First-principles data

According to LAK on r²SCAN geometries, an O atom (neighbours Zn at 1.95 Å (which has 4 O), Zn at 1.99 Å (5 O), In at 2.04 Å (5 O); 4.35 Å from the defect) at an O vacancy (charge +1; the missing O was bonded to 3 In and 1 Ga; nearest metals Ga at 2.2 Å, In at 2.3 Å, In at 2.4 Å, In at 2.8 Å and In at 3.0 Å) in a-InGaZnO4 (low density, 5.53 g/cc) (remark: a learned potential made the glass; this form is never the stable one in HSE06) has a s-like net spin within the atom's PAW radius of 0.004 electrons and a p component of the local spin magnetization in the PAW sphere of 0.092 electrons.